Calculations on the (114) Mg₅Si₃ surface (space group I4/mcm) with DFT-PBEsol yield a surface energy σ of 0.84 J m⁻². With DFT-r2SCAN, we obtain for Fe2Ga3N5 (space group C2) an enthalpy of formation of -0.39 eV per atom. Calculations on MgGa(CN2)2(OH) (space group P1) with r²SCANh yield an εs of 9.7. Calculations on BiAsO (space group P21/m) with DFT-r2SCAN yield a bulk elastic modulus of 53 GPa. With DFT-r2SCAN, we obtain for ZnSb₂O₄ (zinc antimonite) (space group P4₂/mbc) a crystal density of 5.68 g cm⁻³, a formation energy ΔEcp relative to the most competing phases of -9 meV per atom and a cohesive energy of the solid of 4.01 eV per atom. With r²SCAN+U, we obtain for CuCsO (space group P2₁/c) a net magnetic moment μ of 0.00 μB per atom. With r²SCAN+rVV10, we obtain for B₃AsSe₂ (space group R3m) a shear modulus of 41 GPa and a Young's modulus (Y) of 100 GPa. With HSEsol, we obtain for SnCs₂I₂Cl₄ (space group I4/mmm) an εs of 7.7. Calculations on Ga₃LiN₃H (space group P3m1) with DFT-HSE06 yield a net magnetic moment μ of 0.00 μB per atom. With DFT-HSE06, we obtain for CuTiON (space group R3m) a theoretical minimum direct energy gap of 2.42 eV. With DFT-r2SCAN, we obtain for the (11-1) surface of K2HgZn2GeTe6 (space group C2/c) a surface energy σ of 0.23 J m⁻². With r²SCAN+rVV10, we obtain for Ti2Nb2Te (space group P4/nmm) a crystal density of 6.88 g cm⁻³, a cohesive energy of the solid of 5.45 eV per atom and a density of states at the Fermi level of 0.873 per eV per atom. With r²SCAN+rVV10, we obtain for orthorhombic TiY₂O₅ an atomic volume of 13.3 Å³ per atom. With G0W0 with spin-orbit coupling, we obtain for AlInMgS₄ (space group Imma) a theoretical band gap Eg of 2.65 eV. Calculations on NaCoPdO4 (space group Imma) with DFT-r2SCAN yield an enthalpy of formation of -1.14 eV per atom. With r²SCAN+rVV10, we obtain for SnPb₃Ge₄Te₈ (space group R3m) a net magnetic moment μ of 0.00 μB per atom.